PBEsol+DMFT at 600 K, paramagnetic predicts that WTc3O12 (tungsten technetium oxide) (Im-3m, #229) has an effective mass enhancement from dynamical mean-field theory of 1.13, a DMFT-calculated electronic heat capacity coefficient per f.u. of 11.3 mJ/(mol K²), a highest DMFT-calculated instantaneous local moment along the quantization axis of 1.69 μB, a maximum single-axis long-lived local moment of the paramagnetic phase from DMFT of 0.14 μB and a PM-state E_gap (DMFT) of 0.0 eV.
GGA-PBEsol gives the (101) facet of Nb-Mn-Be-Zn compound Nb8Mn12Be3Zn (P2/m, #10) (no spin) a surface energy σ of 3.21 J/m2.
r²SCAN gives Mn3IrCu8Te2 (R-3m) (remark: the magnetic order is undecided) a magnetic moment per atom of 0.28 μB per atom.
r²SCAN gives CuMoO3 (copper molybdenum oxide) (P-1, #2) a mass per unit volume of 5.36 g/cm³, a formation energy with respect to competing phases of 53 meV/atom, an E_coh of 5.22 eV/atom and a density of states at the Fermi level of 0.16 per eV per atom.
r2SCAN+rVV10 predicts that C (Fd-3m) has a formation enthalpy of 0.07 eV/atom. In experiments on C (Fd-3m), the formation enthalpy is 0.0197 eV/atom (diamond, 298 K, calorimetry).
r2SCAN+rVV10 predicts that BiGeRuO7 (Cmc21) has a mean atomic volume of 13.2 Å^3/atom.
r2SCAN+rVV10 gives YMo2N5 (C2/c) a magnetic moment per atom of 0.00 μB per atom.
r2SCAN+rVV10 gives C1 Nb2 S4 Sr3 (P2/c, #13) a magnetic moment per atom of 0.00 μB per atom.
r2SCAN+rVV10 predicts that Ag2 O5 S2 (P1, #1) has a mean atomic volume of 13.7 Å^3/atom.
HSE06 predicts that ordered Ba0.5Sr0.5TcO3 (P4/mmm, #123) has a calculated lowest direct bandgap of 2.86 eV, a mass per unit volume of 6.79 g/cm³ and a formation energy with respect to competing phases of 6 meV/atom.
HSE06 predicts that ZnBeSe2 (zinc beryllium selenide) (I-42d, #122) has a calculated E_gap of 3.61 eV.
r²SCAN predicts that Ag4 Cd1 Cs2 F26 Fe6 (Cm, #8) has a mass per unit volume of 4.56 g/cm³, a formation energy with respect to competing phases of 16 meV/atom and an E_coh of 4.03 eV/atom.